trigonal Ca₂MnS₃ in P3̄m1
functional: PBEsol+DMFT
remark: not the ground state
maximum PM-phase persistent d-shell moment: 4.788 μ_B
maximum instantaneous local moment of a d shell: 4.810 μ_B

orthorhombic elemental chlorine in Cmce, at 3 GPa
functional: r2SCAN+D3(BJ)
softest optical mode frequency at q = 0 (negative if unstable): 65.34 cm-1

orthorhombic B₃Al₄As₆P in Imm2
functional: HSE06 hybrid DFT
theoretical minimum direct band gap: 1.087 eV

hexagonal InB₂ in P6/mmm
functional: r2SCAN meta-GGA
reflectance at 589 nm: 95.23 %
imaginary part of the refractive index at 589 nm: 5.590
refractive index at 193 nm: 2.203
imaginary part of the refractive index at 193 nm: 1.457

tetragonal Tl₂TaSCl₅ in I4mm
functional: r2SCAN meta-GGA
ΔE_f: -1.37 eV/atom

monoclinic Ti₃VB₄ in Cm, -0.75% uniaxial deformation along [100]
functional: SevenNet-l3i5 (machine-learned potential)
volume: 10.1 Å³ per atom

tetragonal W₂RuCo in P4/mmm
functional: r2SCAN-L
volume: 14.0 Å³ per atom

hexagonal Fe₃Sn in P6₃/mmc, biaxially strained by +0.5% in the (101̄0) plane
functional: HSE06 hybrid DFT
theoretical energy band gap: 0.00 eV

hexagonal MnAl₂Ga in P6₃/mmc, udud magnetic order
functional: GGA-PBEsol
magnetic moment per atom: 0.00 Bohr magnetons per atom

monoclinic Sr₂IrInO₆ in C2/m, biaxially strained by +1.5% in the (001) plane
functional: optB88-vdW
magnetic moment per atom: 0.20 Bohr magnetons per atom

Pb3Zn2S2Te3 in Imm2
functional: PET-MAD-S 1.6 (machine-learned potential)
volume: 34.0 Å³ per atom

alpha-Mg2V2O7 in P21/c, -3% uniaxial strain along [010], other dimensions held
functional: HSE06 hybrid DFT
theoretical energy band gap: 4.95 eV

rhombohedral carbon diselenide in R3̄m
functional: DFT-LDA
volume: 25.4 Å³ per atom

orthorhombic HfZr₂Pt₄Ge₂Si₂ in Immm
functional: SOGGA
ΔE_f: -1.00 eV/atom

monoclinic Pb₃CdSeTe₃ in Cm, (001) in-plane biaxial strain of +3%, no out-of-plane cell relaxation
functional: GLLB-SC
remark: doubtful
hole conductivity effective mass (directional harmonic mean): 0.421 m0

CaLa2CoBi in Imma, -0.5% biaxial strain in the (001) plane
functional: r2SCAN meta-GGA
volume: 29.2 Å³ per atom

tetragonal hafnium(IV) silicate in I4₁/amd, -1% uniaxial deformation along [001]
functional: HSE06 hybrid DFT
remark: doubtful: the k-points may have missed a band edge, or a crossing of bands
theoretical minimum direct band gap: 7.664 eV

monoclinic ordered HgSn₀.₅Si₀.₅As₂ in C2
functional: PET-OMAD-S (machine-learned potential)
volume: 25.9 Å³ per atom

VNi2Se6 in C2/m
functional: r2SCAN+rVV10
magnetic moment per atom: 0.18 Bohr magnetons per atom

Heusler MnRh₂Si
functional: GGA-PBEsol
ΔE_f: -0.58 eV/atom

monoclinic ordered Y₂Si₂.₅Ge₀.₅ in C2/m, +1% uniaxial deformation along [001]
functional: r2SCAN meta-GGA
density of states N(E) averaged over approximately E_F ± 0.2 eV: 0.259 states/eV per atom
elastic strain energy: 0.750 meV/atom
tension-positive uniaxial stress: 1.043 GPa

tetragonal Ti₂TaVN₂ in P4mm, (100) in-plane biaxial strain of -1.5%, no out-of-plane cell relaxation
functional: PBEsol+DMFT
maximum PM-phase persistent d-shell moment: 0.197 μ_B
maximum instantaneous local moment of a d shell: 1.816 μ_B
quasi-particle mass in units of the bare band mass: 1.198

AlGaNAs in Pmm2, Pmm2 order with 44% unlike pairs
functional: HSEsol
theoretical energy band gap: 0.00 eV

monoclinic BaTi₂AlO₆ in Cm
functional: HSE06 hybrid DFT
theoretical energy band gap: 1.75 eV